According to LDA (VWN), BaNb7O9 [P4/mmm, #123] has a density of states within about 0.4 eV of the Fermi energy of 0.282 states/eV per atom.

At the GGA-PBEsol level, a neutral La vacancy in LaRh2B2N [I4/mmm] (30-atom cell) shows a density of states within about 0.4 eV of the Fermi energy of 0.234 states/eV per atom.